{"compound": "bare Ru(0001) vs. a-SiO₂ (4.1 OH/nm²)", "system": "initial uptake of (benzene)(1,3-cyclohexadiene)ruthenium after the inhibitor bis(dimethylamino)dimethylsilane (100 Pa; a layer with a one-molecule gap in each cell wherever it stays), under 10 Pa of precursor", "method": "transition-state theory on optB88-vdW//r2SCAN+rVV10 (no better than guessing on published processes)", "remark": "r2SCAN+rVV10 missed its lab check on sticking probabilities; first steps on ideal surfaces, not a film's selectivity; one patch of a glass that a learned potential made; the slab has a lower form; this approach missed its lab check on selectivity; uptake on Ru(0001) may be too high; uptake on SiO2 is rough", "log10 of the uptake rate ratio of Ru(0001) to SiO₂ at 150 °C": 16.0, "log10 of the uptake rate ratio of Ru(0001) to SiO₂ at 250 °C": 14.7}